At the rVV10 level, monoclinic C4H6As10 (P21/c, no. 14) (pressure: 2 GPa) shows a volume per atom of 16.2 Å³ per atom.
According to SevenNet-0 (machine-learned potential), rhombohedral ordered Zn0.25Hg0.75S0.25Te0.75 (R3m, no. 160) has a volume per atom of 32.5 Å³ per atom.